Formula & Space group & Method & Result \\
\hline
TeSe2 & R-3m & LDA & volume 26 A^3/atom \\
Ca$_{2}$IrRhN$_{2}$ & #47 & PBEsol & calculated VBM–CBM gap 0.0 eV \\